DFT results

gas-phase protonolysis TS for BCl3 + HI → BCl2I + HCl, singlet pathway; ωB97X-D3(BJ); bond-breaking B···Cl distance: 1.98 Å; Mayer bond order of the breaking B–Cl bond: 0.84; bond-breaking H···I distance: 1.87 Å; Mayer bond order of the breaking H–I bond: 0.52; r_B–I (forming bond): 2.38 Å; BO_Mayer(B–I) of the forming bond: 0.79